DFT results

transition-state theory on r²SCAN+rVV10 predicts that the reaction Ru(dmpd)2 → C14H21Ru* + H* (by C-H scission, on the surface's metal atoms; Ru(dmpd)2 = bis(2,4-dimethylpentadienyl)ruthenium) on bare cubic TaN(100), distorted (in-plane cell area 1.54 nm², pressure of the gas 10 Pa) (remark: this method missed its lab check on sticking probabilities; includes a rearrangement of the surface; its electronic state is in doubt; other bonds change too; the adsorbed molecule has a nearly broken bond; the ideal slab's distortion is peculiar to this cell) has a Arrhenius activation energy of the reaction from the adsorbed state (250 °C) of 0.20 eV, a log10 of the prefactor of the reaction from the adsorbed state in s⁻¹ (250 °C) of 13.2 and a log10 of the rate constant of the reaction from the adsorbed state in s⁻¹ (250 °C) of 11.2.

transition-state theory on rev-vdW-DF2//r²SCAN+rVV10 predicts that the reaction AlMe3 → C3H8Al* + H* (by C-H scission; AlMe3 = trimethylaluminium) at a full inhibitor layer of (dimethylamino)trimethylsilane (bound by SiMe3(NMe2) → SiC5H14N* + ½ H2; 2.0 per nm²) on bare W(110) (1.48 nm² cell, gas at 10 Pa) (remark: not checked against measurements; from a constrained structure, not a true saddle; other bonds change too; the top may be a constrained point on the way into the layer; with estimated vibrations) has a Arrhenius activation energy of the reaction from the adsorbed state (250 °C) of 0.38 eV, a log10 of the rate constant of the reaction from the adsorbed state in s⁻¹ (250 °C) of 8.4, a log10 of the reverse rate constant in s⁻¹ (250 °C) of -5.7 and a log10 of the reaction probability per collision (250 °C) of -4.4.

transition-state theory on rev-vdW-DF2//r²SCAN+rVV10 gives the reaction O-H* + MoCl5 → O-MoCl4* + HCl at a full inhibitor layer of trimethoxy(propyl)silane (bound by Si(nPr)(OMe)3 + H* → SiC5H13O2* + CH4O; 1.8 per nm²) on TiN(111), with a full layer of O in the places of the next N, and H on one O in three (1.62 nm² cell, gas at 10 Pa) (remark: not checked against measurements; each molecule is taken to wait as the bound ion; from a constrained structure, not a true saddle; the adsorbed precursor is ionized, so this holds only at about one per cell; with estimated vibrations) a Arrhenius activation energy of the reaction from the adsorbed state (400 °C) of 0.89 eV and a log10 of the rate constant of the reaction from the adsorbed state in s⁻¹ (400 °C) of 6.8.

transition-state theory on optB88-vdW//r²SCAN+rVV10 predicts that the reaction Hf(NMe2)4 → C8H23HfN4* + H* (by C-H scission; Hf(NMe2)4 = tetrakis(dimethylamido)hafnium) at a full inhibitor layer of diethyl sulfide (bound by Et2S → C2H5S* + C2H5*; 2.5 per nm²), less one molecule per cell, on bare Ru(0001) (1.57 nm² cell, gas at 10 Pa) (remark: not checked against measurements; the inhibitors move aside, over an unknown barrier; with estimated vibrations) has a Arrhenius activation energy of the reaction from the adsorbed state (250 °C) of 0.57 eV, a log10 of the rate constant of the reaction from the adsorbed state in s⁻¹ (250 °C) of 3.1 and a log10 of the reaction probability per collision (250 °C) of -4.0.

transition-state theory on rev-vdW-DF2//r²SCAN+rVV10 gives the reaction O-H* + Ru(tmm)(CO)3 → O-Ru(CO)3(tmm·H)* (Ru(tmm)(CO)3 = tricarbonyl(trimethylenemethane)ruthenium) at a full inhibitor layer of aniline (bound by aniline + OH* → C6H6N* + H2O; 3.9 per nm²), less one molecule per cell, on amorphous Ta2O5 with 4.7 OH per 100 Å² of surface (in-plane cell area 1.27 nm², pressure of the gas 10 Pa) (remark: not checked against measurements; one patch of a glass that a learned potential made; the slab has a lower form; with estimated vibrations) a Arrhenius activation energy of the reaction from the adsorbed state (250 °C) of 1.10 eV, a log10 of the rate constant of the reaction from the adsorbed state in s⁻¹ (250 °C) of 1.7, a log10 of the reverse rate constant in s⁻¹ (250 °C) of 4.1 and a log10 of the forward rate per site in s⁻¹, ignoring the reverse reaction (250 °C) of -8.0.

transition-state theory on ωB97M-V//r²SCAN+rVV10 gives the reaction N-H* + Ru(EtCp)2 → N-Ru(EtCp)* + EtCpH (Ru(EtCp)2 = bis(ethylcyclopentadienyl)ruthenium) at a full inhibitor layer of 2,2,6,6-tetramethyl-3,5-heptanedione (enol) (bound by Hthd + NH2* → C11H19O2* + NH3; 1.7 per nm²), less one molecule per cell, on non-crystalline Si3N4 with 4.3 surface NH2 and 4.3 surface NH per square nanometer (in-plane cell area 1.16 nm², pressure of the gas 10 Pa) (remark: not checked against measurements; crowded by its periodic images; its edge-sharing tetrahedra may be unusually reactive; one patch of a glass that a learned potential made; the reference layer relaxed to a lower form; the slab has a lower form; with estimated vibrations) a Arrhenius activation energy of the reaction from the adsorbed state (250 °C) of 2.88 eV, a log10 of the rate constant of the reaction from the adsorbed state in s⁻¹ (250 °C) of -14.8 and a log10 of the forward rate per site in s⁻¹, ignoring the reverse reaction (250 °C) of -18.4.

transition-state theory on rev-vdW-DF2//r²SCAN+rVV10 predicts that the reaction O-H* + SiPh(OMe)3 → O-SiPh(OMe)2* + MeOH (SiPh(OMe)3 = trimethoxy(phenyl)silane) on amorphous Al2O3 with 7.2 OH per nm² (2.22 nm² cell, gas at 10 Pa) (remark: this method missed its lab check on sticking probabilities; a higher saddle may lie on the way; a lower path may exist; an unconfirmed saddle; one patch of a glass that a learned potential made; the saddle may be that of another motion; the slab has a lower form; with estimated vibrations) has a Arrhenius activation energy of the reaction from the adsorbed state (250 °C) of 0.45 eV, a log10 of the rate constant of the reaction from the adsorbed state in s⁻¹ (250 °C) of 8.8, a log10 of the reverse rate constant in s⁻¹ (250 °C) of 8.1 and a log10 of the reaction probability per collision (250 °C) of -0.1.

transition-state theory on optB88-vdW//r²SCAN+rVV10 gives the reaction [C4H10O3P]H* + HfCp(NMe2)3 → [C4H10O3P]Hf(C5H5)(NMe2)2* + HNMe2 (HfCp(NMe2)3 = (cyclopentadienyl)tris(dimethylamido)hafnium) at a full inhibitor layer of butylphosphonic acid (bound by BuPO3H2 + OH* → PC4H10O3* + H2O; 3.3 per nm²) on amorphous HfO2 with 6.7 OH per 100 Å² of surface (in-plane cell area 1.19 nm², pressure of the gas 10 Pa) (remark: not checked against measurements; from a constrained structure, not a true saddle; one patch of a glass that a learned potential made; the top may be a constrained point on the way into the layer; with estimated vibrations) a Arrhenius activation energy of the reaction from the adsorbed state (250 °C) of 0.19 eV, a log10 of the rate constant of the reaction from the adsorbed state in s⁻¹ (250 °C) of 6.3, a log10 of the reverse rate constant in s⁻¹ (250 °C) of 12.7 and a log10 of the reaction probability per collision (250 °C) of -2.9.

transition-state theory on optB88-vdW//r²SCAN+rVV10 predicts that the reaction O-H* + Ru(EtCp)2 → O-Ru(EtCp)* + EtCpH (Ru(EtCp)2 = bis(ethylcyclopentadienyl)ruthenium) at a full inhibitor layer of (dimethylamino)trimethylsilane (bound by SiMe3(NMe2) + H* → SiC3H9* + C2H7N; 3.4 per nm²) on amorphous InGaZnO4 with 6.9 OH per nm² (1.16 nm² cell, gas at 10 Pa) (remark: not checked against measurements; crowded by its periodic images; from a constrained structure, not a true saddle; one patch of a glass that a learned potential made; the slab has a lower form; with estimated vibrations) has a Arrhenius activation energy of the reaction from the adsorbed state (250 °C) of 5.08 eV and a log10 of the rate constant of the reaction from the adsorbed state in s⁻¹ (250 °C) of -36.3.

transition-state theory on rev-vdW-DF2//r²SCAN+rVV10 gives the reaction OH* + nPrCOOH → C4H7O2* + H2O (nPrCOOH = butanoic acid) on amorphous SiO2 with 4.1 OH per 100 Å² of surface (in-plane cell area 1.45 nm², pressure of the gas 10 Pa) (remark: this method missed its lab check on sticking probabilities; one patch of a glass that a learned potential made; the slab has a lower form) a Arrhenius activation energy of the reaction from the adsorbed state (250 °C) of 0.99 eV, a log10 of the rate constant of the reaction from the adsorbed state in s⁻¹ (250 °C) of 3.1, a log10 of the reverse rate constant in s⁻¹ (250 °C) of 7.8 and a log10 of the reaction probability per collision (250 °C) of -4.4.

transition-state theory on optB88-vdW//r²SCAN+rVV10 predicts that the reaction Ta(NMe2)5 → C10H29N5Ta* + H* (by C-H scission; Ta(NMe2)5 = pentakis(dimethylamido)tantalum) at a full inhibitor layer of acetic acid (bound by AcOH → C2H3O2* + ½ H2; 6.7 per nm²) on bare Cu(111) (1.48 nm² cell, gas at 10 Pa) (remark: not checked against measurements; a higher saddle may lie on the way; the inhibitors move aside, over an unknown barrier; with estimated vibrations) has a Arrhenius activation energy of the reaction from the adsorbed state (250 °C) of 2.73 eV, a log10 of the rate constant of the reaction from the adsorbed state in s⁻¹ (250 °C) of -12.2 and a log10 of the reaction probability per collision (250 °C) of -25.4.

transition-state theory on r²SCAN+rVV10 predicts that the reaction O-H* + Ru(tmm)(CO)3 → O-Ru(CO)3(tmm·H)* (Ru(tmm)(CO)3 = tricarbonyl(trimethylenemethane)ruthenium) at a full inhibitor layer of 3-hexyne (bound by hexyne + H* → C6H11*; 2.8 per nm²), less one molecule per cell, on Cu2O(100) with 5.6 bridging OH per nm² (a model of copper's native oxide) (1.43 nm² cell, gas at 10 Pa) (remark: not checked against measurements; with estimated vibrations) has a Arrhenius activation energy of the reaction from the adsorbed state (250 °C) of 1.44 eV, a log10 of the prefactor of the reaction from the adsorbed state in s⁻¹ (250 °C) of 12.9, a log10 of the rate constant of the reaction from the adsorbed state in s⁻¹ (250 °C) of -1.0, a log10 of the reverse rate constant in s⁻¹ (250 °C) of 5.9 and a log10 of the forward rate per site in s⁻¹, ignoring the reverse reaction (250 °C) of -7.5.

transition-state theory on optB88-vdW//r²SCAN+rVV10 predicts that the reaction Ru(tmm)(CO)3 → C7H5O3Ru* + H* (by C-H scission; Ru(tmm)(CO)3 = tricarbonyl(trimethylenemethane)ruthenium) at a full inhibitor layer of acetic acid (bound by AcOH → C2H3O2* + ½ H2; 6.8 per nm²), less one molecule per cell, on bare Co(0001) (1.47 nm² cell, gas at 10 Pa) (remark: not checked against measurements; an unconfirmed saddle; the inhibitors move aside, over an unknown barrier; the top may be a constrained point on the way into the layer; with estimated vibrations) has a Arrhenius activation energy of the reaction from the adsorbed state (250 °C) of 1.58 eV, a log10 of the rate constant of the reaction from the adsorbed state in s⁻¹ (250 °C) of -3.0, a log10 of the reverse rate constant in s⁻¹ (250 °C) of 10.7 and a log10 of the reaction probability per collision (250 °C) of -13.4.

transition-state theory on optB88-vdW//r²SCAN+rVV10 predicts that the reaction [C6H5N]H* + MoCl5 → [C6H5N]MoCl4* + HCl at a full inhibitor layer of aniline (bound by aniline → C6H6N* + ½ H2; 2.6 per nm²) on bare Mo(110) (1.54 nm² cell, gas at 10 Pa) (remark: not checked against measurements; each molecule is taken to wait as the bound ion; the adsorbed precursor is ionized, so this holds only at about one per cell; with estimated vibrations) has a Arrhenius activation energy of the reaction from the adsorbed state (400 °C) of 1.49 eV and a log10 of the rate constant of the reaction from the adsorbed state in s⁻¹ (400 °C) of 0.9.

transition-state theory on ωB97M-V//r²SCAN+rVV10 predicts that the reaction PH3 → PH2* + H* (opening one of the surface's Si-Si bonds) on dimerized Si(100)-(2×1) surface saturated with one H atom per dimer atom (in-plane cell area 1.18 nm², pressure of the gas 10 Pa) (remark: r2SCAN+rVV10 missed its lab check on sticking probabilities) has a Arrhenius activation energy of the reaction from the adsorbed state (250 °C) of 1.78 eV, a log10 of the rate constant of the reaction from the adsorbed state in s⁻¹ (250 °C) of -5.8, a log10 of the reverse rate constant in s⁻¹ (250 °C) of -5.9 and a log10 of the forward rate per site in s⁻¹, ignoring the reverse reaction (250 °C) of -13.9.

transition-state theory on rev-vdW-DF2//r²SCAN+rVV10 predicts that the reaction O-H* + HfCl4 → O-HfCl3* + HCl at a full inhibitor layer of aniline (bound by aniline + OH* → C6H6N* + H2O; 2.7 per nm²), less one molecule per cell, on amorphous TiO2 with 4.1 OH per 100 Å² of surface (in-plane cell area 1.46 nm², pressure of the gas 10 Pa) (remark: not checked against measurements; one patch of a glass that a learned potential made; with estimated vibrations) has a Arrhenius activation energy of the reaction from the adsorbed state (250 °C) of 0.71 eV, a log10 of the rate constant of the reaction from the adsorbed state in s⁻¹ (250 °C) of 6.3, a log10 of the reverse rate constant in s⁻¹ (250 °C) of 12.6 and a log10 of the reaction probability per collision (250 °C) of 0.0.

transition-state theory on ωB97M-V//r²SCAN+rVV10 predicts that the reaction Ru(tmm)(CO)3 → Ru(tmm)(CO)2* + CO (Ru(tmm)(CO)3 = tricarbonyl(trimethylenemethane)ruthenium) at a full inhibitor layer of (dimethylamino)trimethylsilane (bound by SiMe3(NMe2) + H* → SiC3H9* + C2H7N; 2.5 per nm²), less one molecule per cell, on a-Si2N2O with mixed termination (1.7 NH2 + 3.4 OH + 3.4 NH per nm²) (in-plane cell area 1.18 nm², pressure of the gas 10 Pa) (remark: not checked against measurements; its edge-sharing tetrahedra may be unusually reactive; one patch of a glass that a learned potential made; the slab has a lower form; with estimated vibrations) has a Arrhenius activation energy of the reaction from the adsorbed state (250 °C) of 1.66 eV, a log10 of the rate constant of the reaction from the adsorbed state in s⁻¹ (250 °C) of -2.2, a log10 of the reverse rate constant in s⁻¹ (250 °C) of 6.5, a Arrhenius activation energy of desorption of the gaseous product (250 °C) of 0.26 eV, a log10 of the rate constant of desorption of the gaseous product in s⁻¹ (250 °C) of 10.8 and a log10 of the reaction probability per collision (250 °C) of -14.2.